Q: What does r2SCAN meta-GGA give for cubic PbZn3Se4 (No. 221) (remark: doubtful: the cell and its end members may not have kept one structure)?
A: The energy of mixing from PbSe and ZnSe in the Fm-3m structure is 143.1 meV/atom.

Task: estimate the optB88-vdW result for ZnPb3Se4 (Pm-3m) (remark: doubtful: it includes the strain energy of another functional's geometry).
Answer: energy of mixing from PbSe and ZnSe in the Fm-3m structure 94.61 meV/atom